Simulation summary

orthorhombic InAlBi<sub>2</sub> (Amm2)
functional: optB88-vdW
mean density of states in a window of roughly ±0.2 eV centred on E<sub>F</sub>: 0.363 states/eV per atom
Fermi-surface average of v<sub>F</sub>: 9.626 10⁵ m/s

WReS2Se2, sheet
functional: PW91
remark: doubtful: it includes the strain energy of another functional's geometry
ΔH<sub>f</sub>: -0.45 eV/atom

orthorhombic ZnSnPBi (Pmm2)
functional: DFT (PBEsol)
ΔH<sub>f</sub>: 0.11 eV/atom

rhombohedral PbMnI₄ (#166)
functional: PBE+D3(BJ)
bulk modulus B: 16 GPa